{"formula": "isolated neutral K–I atom pair", "case": "pair energy minus the sum of the isolated-atom energies, lowest state found", "xc": "scalar-relativistic MP2", "remark": "not checked against measurements", "interaction energy (0.4 Å apart) [eV]": 3231.9, "interaction energy (0.45 Å apart) [eV]": 2358.2, "interaction energy (0.5 Å apart) [eV]": 1773.9, "interaction energy (0.6 Å apart) [eV]": 1030.6, "interaction energy (0.7 Å apart) [eV]": 620.3, "interaction energy (0.8 Å apart) [eV]": 398.9}
{"formula": "isolated neutral Zr–Nb atom pair", "case": "pair energy minus the sum of the isolated-atom energies, lowest state found", "xc": "scalar-relativistic Hartree-Fock", "remark": "not checked against measurements", "interaction energy (1.3 Å apart) [eV]": 49.44, "interaction energy (1.4 Å apart) [eV]": 31.08, "interaction energy (1.5 Å apart) [eV]": 19.45, "interaction energy (1.6 Å apart) [eV]": 11.82, "interaction energy (1.8 Å apart) [eV]": 4.462, "interaction energy (2 Å apart) [eV]": 2.026}
{"formula": "isolated neutral Li–Tl atom pair", "case": "pair energy minus the sum of the isolated-atom energies, lowest state found", "xc": "scalar-relativistic LDA", "remark": "not checked against measurements; lacks spin-orbit coupling, which matters here", "interaction energy (1.3 Å apart) [eV]": 11.58, "interaction energy (1.4 Å apart) [eV]": 7.789, "interaction energy (1.5 Å apart) [eV]": 5.192, "interaction energy (1.6 Å apart) [eV]": 3.396, "interaction energy (1.8 Å apart) [eV]": 1.295, "interaction energy (2 Å apart) [eV]": 0.213}
{"formula": "isolated neutral Ba–Pb atom pair", "case": "pair energy minus the sum of the isolated-atom energies, lowest state found", "xc": "scalar-relativistic Hartree-Fock", "remark": "not checked against measurements; lacks spin-orbit coupling, which matters here", "interaction energy (1.2 Å apart) [eV]": 176.3, "interaction energy (1.3 Å apart) [eV]": 121.2, "interaction energy (1.4 Å apart) [eV]": 84.85, "interaction energy (1.5 Å apart) [eV]": 60.14, "interaction energy (1.6 Å apart) [eV]": 42.95, "interaction energy (1.8 Å apart) [eV]": 22.16}